DFT results

We ran RPBE on O at the Σ9 (114)[1-10] symmetric tilt grain boundary in fcc Ir (one solute atom per 1.25 nm²) (remark: the same calculation in r2SCAN missed its lab check) and found that its segregation energy at the most stable site, relative to a substitutional site in bulk Ir (negative = favorable segregation) is -1.37 eV.